At the r2SCAN+rVV10 level, adsorbed atomic N on substrate-free monolayer MoS2 (areal density of adsorbates: 0.72 nm⁻²) shows a shortest bond from adsorbate N to surface S of 1.53 Å.